Calculated properties

Within DFT-r2SCAN, ZrSi2 (#181) is found to have a calculated density of 4.907 g/cm^3, an average distance from each atom to its closest neighbor of 2.693 Å, an a of 5.005 Å, a c-axis lattice parameter of 6.896 Å and an average Zr-site bond length (10 nearest neighbors) of 2.830 Å. In the lab, ZrSi2 (C49, Cmcm) shows a density of 4.9 g/cm³ (x-ray). Y2ZnGeO6 (R3) was studied in DFT-HSE06, where its calculated density equals 5.960 g/cm^3, its average distance from each atom to its closest neighbor equals 1.978 Å, its a equals 5.412 Å, its c-axis lattice parameter equals 13.57 Å and its average Y-site bond length (6 nearest neighbors) equals 2.296 Å.